rev-vdW-DF2 run on AlCl₂I on the Al/Cu-terminated (101) facet of the θ phase of CuAl₂ finished: zero-point energy change on adsorption = 0 eV, net Bader charge on the adsorbate = -0.32 e, work function change on adsorption (one adsorbate per 1.41 nm²) = 0.40 eV, highest harmonic wavenumber of the adsorbate = 495 cm-1
binary-encounter-Bethe (BEB) theory on G0W0 levels//ωB97X-D3(BJ) run on gaseous HfH2F2, name: difluorodihydridohafnium (remark: not checked against measurements) finished: total electron-impact ionization cross section at 100 eV = 7.20 Å², total electron-impact ionization cross section at 200 eV = 6.15 Å², total electron-impact ionization cross section at 500 eV = 3.86 Å², total electron-impact ionization cross section at 1000 eV = 2.41 Å²